{"formula": "Li2C6H2O4·2H2O", "sg": "No. 12", "xc": "r2SCAN", "ε(0)": 6}
{"formula": "BiGaO3", "sg": "No. 7", "xc": "r2SCAN", "ε(0)": 33}
{"formula": "CsYSnS4", "sg": "No. 2", "xc": "HSEsol", "ε(0)": 10}
{"formula": "BaLaScZrO6", "sg": "No. 12", "xc": "r2SCAN", "ε(0)": 41}
{"formula": "Bi2In3Sb4S12Cl3", "sg": "No. 12", "xc": "r2SCAN+rVV10", "ε(0)": 64}
{"formula": "Sr2MgAs2", "sg": "Cmc21", "xc": "HSEsol", "ε(0)": 14}
{"formula": "NdAc3Be4O10", "sg": "P1", "xc": "r2SCAN", "ε(0)": 31}
{"formula": "As2Te2Se", "sg": "No. 166", "xc": "HSE06+D3", "ε(0)": 129, "observed": "As2Te2Se (amorphous): static permittivity 20"}